Computed values

Task: estimate the PBEsol result for Ta2Nb4C3N3 [P3m1] (remark: doubtful: it includes the strain energy of another functional's geometry).
Answer: formation enthalpy -1.08 eV atom⁻¹

Q: What does r²SCAN+D3(BJ) give for Ge3C [#160] (remark: doubtful: it includes the strain energy of another functional's geometry)?
A: The formation enthalpy is 0.54 eV atom⁻¹.

Q: What does PBE give for W4Co4B2AsP [Pm] (remark: doubtful: it includes the strain energy of another functional's geometry)?
A: The formation enthalpy is -0.28 eV atom⁻¹.

Task: estimate the LDA result for W2MoVS8 [#156] (remark: doubtful: it includes the strain energy of another functional's geometry).
Answer: formation enthalpy -1.06 eV atom⁻¹

Q: What does MACE-MPA-0 (machine-learned potential) give for HfSi2N4 [P21/m]?
A: The formation enthalpy is -1.18 eV atom⁻¹.

Q: What does PET-OMat-S (machine-learned potential) give for PdAu [#187]?
A: The formation enthalpy is -0.06 eV atom⁻¹.

Task: estimate the PBE result for Ga6P3SbAs2 [#5].
Answer: formation enthalpy -0.32 eV atom⁻¹

Task: estimate the PET-OMAD-S+D3(BJ) (machine-learned potential) result for YSc2N3 [#139].
Answer: formation enthalpy -2.10 eV atom⁻¹

Task: estimate the PBEsol result for Ge2SiC [#8].
Answer: formation enthalpy 0.46 eV atom⁻¹

Task: estimate the SevenNet-l3i5 (machine-learned potential) result for Nb3AsP2 [#44].
Answer: formation enthalpy -0.89 eV atom⁻¹

Task: estimate the PET-OMat-S (machine-learned potential) result for RbC8 [#191].
Answer: formation enthalpy -0.15 eV atom⁻¹
In experiments on RbC8 (Fddd), the formation enthalpy is -48.5 kJ/mol (from graphite and excess metal).

Q: What does PBEsol give for Ti2N2S [#36] (remark: doubtful: it includes the strain energy of another functional's geometry)?
A: The formation enthalpy is -1.26 eV atom⁻¹.

Q: What does LDA give for In4Ga2As3Sb3 [C2]?
A: The formation enthalpy is -0.17 eV atom⁻¹.

Task: estimate the PBE+D3(BJ) result for a 2D sheet of TaSe2 [#194] (1 layer).
Answer: formation enthalpy -0.69 eV atom⁻¹

Task: estimate the LDA result for Mo2ReS6 [Cm] (remark: doubtful: it includes the strain energy of another functional's geometry).
Answer: formation enthalpy -0.88 eV atom⁻¹

Task: estimate the PW91 result for PtPdSi [#119] (remark: doubtful: it includes the strain energy of another functional's geometry).
Answer: formation enthalpy -0.61 eV atom⁻¹

Task: estimate the AM05 result for InAlO3 [#12].
Answer: formation enthalpy -2.19 eV atom⁻¹

Q: What does r2SCAN give for Si2GeN4 [P21/m]?
A: The formation enthalpy is -0.90 eV atom⁻¹.

Q: What does LDA give for Cs3OCl [Pnma] (remark: doubtful: it includes the strain energy of another functional's geometry)?
A: The formation enthalpy is -1.77 eV atom⁻¹.

Q: What does PW91 give for NaBaP [#189]?
A: The formation enthalpy is -0.93 eV atom⁻¹.

Q: What does PBE+D4 give for a sheet of GaS [R-3m] (1 layer) (remark: doubtful: it includes the strain energy of another functional's geometry)?
A: The formation enthalpy is -0.66 eV atom⁻¹.

Task: estimate the LAK result for Ta3Hf2C5 [#8] (remark: doubtful: it includes the strain energy of another functional's geometry).
Answer: formation enthalpy -0.20 eV atom⁻¹

Task: estimate the r2SCAN result for Cr4MoW3N8 [P-3m1] (remark: doubtful).
Answer: formation enthalpy -0.40 eV atom⁻¹

Q: What does SevenNet-0 (machine-learned potential) give for Hf2NbN3 [Immm]?
A: The formation enthalpy is -1.54 eV atom⁻¹.